Calculated properties

* monoclinic HfO₂, Ni dopant on a Hf site: DFT-r2SCAN no. of unpaired electrons for defect charge +2 0.0, no. of unpaired electrons for defect charge 0 0.0, no. of unpaired electrons for defect charge -1 1, no. of unpaired electrons for defect charge -2 2, no. of unpaired electrons for defect charge -3 1, no. of unpaired electrons for defect charge -4 0.0
* gaseous MoO2(NMe2)2⁺, doublet, cation of: bis(dimethylamido)dioxomolybdenum: ωB97X-D3(BJ) central atom–ligand distance d(Mo–O) 1.671 angstrom, shortest center-to-ligand Mo-N distance 1.907 angstrom, longest center-to-ligand Mo–N distance 2.066 angstrom, bond angle ∠(N–Mo–N) 103 °, smallest ∠(N–Mo–O) 107 °, max. bond angle N-Mo-O 112 °